Calculated properties

formula  symmetry  system  lab value  functional  calculated band-gap energy [eV]
C  P43212  -  C (phase not stated): band gap 5.4 eV  DFT (PBEsol)  4.90
calcium difluoride (CaF2)  P42/mnm, No. 136  -  CaF2 (Fm-3m): band gap 11.6 eV (band edge from absorption shoulder above the 11.2 eV exciton peak, VUV optical spectroscopy)  HSE06 hybrid DFT  8.92
Be2SeS  P-4m2, No. 115  -  -  r2SCAN meta-GGA  2.98
NaAg2AlF6  Fm-3m, No. 225  -  -  HSE06 hybrid DFT  4.38
TaFeIrNi  Pmmm, No. 47  -  -  HSE03  0.00
MgHg2Zn2Te5  R3m, No. 160  R3m-type order, 43% pairs of dissimilar atoms  -  DFT (PBEsol)  0.23
Rb3KZn2Pb2  Pm  -2.25% biaxial strain in the (001) plane  -  CAM-B3LYP  2.56
Sr2CuAuO4  C2/m, No. 12  -  -  M06-HF  9.01